| formula | case | method | remark | result |
|---|---|---|---|---|
| bare Mo(110) slab | reaction TaCl5 → TaCl4* + Cl* at a full inhibitor layer of aniline (bound by aniline → C6H6N* + ½ H2; 2.6 per nm²), in-plane cell area 1.54 nm² | optB88-vdW//r2SCAN+rVV10 | not checked against measurements; an unconfirmed saddle; the inhibitors move aside, over an unknown barrier | ΔE$_{TS}$ (vs. separated reactants) 0.64 eV; activation barrier relative to the adsorbed state 1.68 eV |
| amorphous HfO2 with 6.7 OH per nm² | reaction O-H* + HfCp(NMe2)3 → O-Hf(C5H5)(NMe2)2* + HNMe2 (HfCp(NMe2)3 = (cyclopentadienyl)tris(dimethylamido)hafnium) at a full inhibitor layer of isopropanol (bound by iPrOH + OH* → C3H7O* + H2O; 5.0 per nm²), less one molecule per cell,, 1.19 nm² cell | rev-vdW-DF2//r2SCAN+rVV10 | not checked against measurements; from a constrained structure, not a true saddle; one patch of a glass that a learned potential made | ΔE$_{TS}$ (vs. separated reactants) 3.81 eV; activation barrier relative to the adsorbed state 4.44 eV; E$_{TS}$(inhibited) − E$_{TS}$(uninhibited), each at its best site 5.21 eV |
| bare Cu(111) slab | reaction Hf(NMe2)4 → C8H23HfN4* + H* (by C-H scission; Hf(NMe2)4 = tetrakis(dimethylamido)hafnium) at a full inhibitor layer of hexafluoroacetylacetone (enol) (bound by Hhfac → C5HO2F6* + ½ H2; 2.7 per nm²), less one molecule per cell,, in-plane cell area 1.48 nm² | rev-vdW-DF2//r2SCAN+rVV10 | not checked against measurements; an unconfirmed saddle; the inhibitors move aside, over an unknown barrier | ΔE$_{TS}$ (vs. separated reactants) -0.36 eV; activation barrier relative to the adsorbed state 0.50 eV |
| bare (100) face of TiN | reaction Ru(tmm)(CO)3 → Ru(tmm)(CO)2* + CO* (Ru(tmm)(CO)3 = tricarbonyl(trimethylenemethane)ruthenium) at a full inhibitor layer of pivalic acid (bound by tBuCOOH → C5H9O2* + ½ H2; 3.9 per nm²), less one molecule per cell,, in-plane cell area 1.78 nm² | r2SCAN+rVV10 | not checked against measurements; from a constrained structure, not a true saddle | ΔE$_{TS}$ (vs. separated reactants) 1.81 eV; activation barrier relative to the adsorbed state 2.27 eV; E$_{TS}$(inhibited) − E$_{TS}$(uninhibited), each at its best site 2.58 eV |
| bare Ru(0001) slab | reaction TaCl5 → TaCl4* + Cl* at a full inhibitor layer of aniline (bound by aniline → C6H6N* + ½ H2; 1.9 per nm²), less one molecule per cell,, in-plane cell area 1.57 nm² | optB88-vdW//r2SCAN+rVV10 | not checked against measurements | ΔE$_{TS}$ (vs. separated reactants) -3.19 eV; activation barrier relative to the adsorbed state 0.33 eV; E$_{TS}$(inhibited) − E$_{TS}$(uninhibited), each at its best site 0.03 eV; final-state energy with products adsorbed, relative to reactants at infinite separation -4.01 eV |
| bare W(110) slab | reaction Zr(NMe2)4 → Zr(NMe2)3* + NMe2* (Zr(NMe2)4 = tetrakis(dimethylamido)zirconium) at a full inhibitor layer of acetic acid (bound by AcOH → C2H3O2* + ½ H2; 7.4 per nm²), in-plane cell area 1.48 nm² | rev-vdW-DF2//r2SCAN+rVV10 | not checked against measurements; from a constrained structure, not a true saddle; the inhibitors move aside, over an unknown barrier | ΔE$_{TS}$ (vs. separated reactants) 5.94 eV; activation barrier relative to the adsorbed state 6.45 eV; E$_{TS}$(inhibited) − E$_{TS}$(uninhibited), each at its best site 9.10 eV |
| a-Al$_{2}$O$_{3}$ with a surface OH coverage of 7.2 per nm² | reaction Ru(tmm)(CO)3 → Ru(tmm)(CO)2* + CO (Ru(tmm)(CO)3 = tricarbonyl(trimethylenemethane)ruthenium) at a full inhibitor layer of butylphosphonic acid (bound by BuPO3H2 + OH* → PC4H10O3* + H2O; 5.4 per nm²), less one molecule per cell,, in-plane cell area 1.11 nm² | r2SCAN+rVV10 | not checked against measurements; a structure isn't fully relaxed; from a constrained structure, not a true saddle; one patch of a glass that a learned potential made; other bonds change too; the reference layer relaxed to a lower form; the slab has a lower form | ΔE$_{TS}$ (vs. separated reactants) 5.75 eV; activation barrier relative to the adsorbed state 6.35 eV; E$_{TS}$(inhibited) − E$_{TS}$(uninhibited), each at its best site 4.97 eV |
| NH$_{2}$/NH-terminated amorphous Si$_{3}$N$_{4}$ (4.3 NH$_{2}$/nm², 4.3 NH/nm²) | reaction [C5H9O2]* + HfCl4 → Cl* + [C5H9O2]HfCl3 at a full inhibitor layer of pivalic acid (bound by tBuCOOH + NH2* → C5H9O2* + NH3; 3.4 per nm²), in-plane cell area 1.16 nm² | optB88-vdW//r2SCAN+rVV10 | not checked against measurements; from a constrained structure, not a true saddle; its edge-sharing tetrahedra may be unusually reactive; one patch of a glass that a learned potential made; the slab has a lower form | ΔE$_{TS}$ (vs. separated reactants) 3.26 eV; activation barrier relative to the adsorbed state 3.77 eV |
| a-SiO$_{2}$ with a surface OH coverage of 4.1 per nm² | reaction O-H* + Mo(NtBu)2(NMe2)2 → O-Mo(NtBu)2(NMe2)* + HNMe2 (Mo(NtBu)2(NMe2)2 = bis(tert-butylimido)bis(dimethylamido)molybdenum) at a full inhibitor layer of acetic acid (bound by AcOH + OH* → C2H3O2* + H2O; 3.4 per nm²), less one molecule per cell,, in-plane cell area 1.45 nm² | ωB97M-V//r2SCAN+rVV10 | not checked against measurements; an unconfirmed saddle; one patch of a glass that a learned potential made; the slab has a lower form | ΔE$_{TS}$ (vs. separated reactants) -0.80 eV; activation barrier relative to the adsorbed state 0.26 eV |
| wurtzite-structure (B4) CoO(0001) with 5.7 bridging OH per nm², standing in for the native oxide of cobalt | reaction MoCl5 → MoCl4* + Cl* at a full inhibitor layer of aniline (bound by aniline + OH* → C6H6N* + H2O; 3.6 per nm²), in-plane cell area 1.40 nm² | rev-vdW-DF2//r2SCAN+rVV10 | not checked against measurements; its electronic state is in doubt; the top may be a constrained point on the way into the layer; this method nearly closes the oxide's gap | ΔE$_{TS}$ (vs. separated reactants) -0.99 eV; E$_{TS}$(inhibited) − E$_{TS}$(uninhibited), each at its best site 2.74 eV |
| a-Si$_{2}$N$_{2}$O (NH$_{2}$: 1.7 nm⁻², OH: 3.4 nm⁻², NH: 3.4 nm⁻²) | reaction O-H* + Hf(NMe2)4 → O-Hf(NMe2)3* + HNMe2 (with further changes of bonds; Hf(NMe2)4 = tetrakis(dimethylamido)hafnium), in-plane cell area 1.18 nm² | r2SCAN+rVV10 | this method missed its lab check on barriers; its edge-sharing tetrahedra may be unusually reactive; one patch of a glass that a learned potential made; the slab has a lower form | ΔE$_{TS}$ (vs. separated reactants) -1.49 eV; largest barrier from any local minimum along the path 0.23 eV |